Simulation summary

Crystal & System & Method & Remark & Energy relative to AbA BaB stacking at 2 V/nm [meV per unit cell] \\
\hline
antiparallel MoS$_{2}$/WS$_{2}$ van der Waals bilayer with stacking sequence AbA/CbC (bottom layer first) & sites lettered from the bottom, anions in capitals, strained to a common lattice, in an applied vertical field D/ε0, positive upward, atoms held fixed & rev-vdW-DF2 & not checked against measurements & 17.85 \\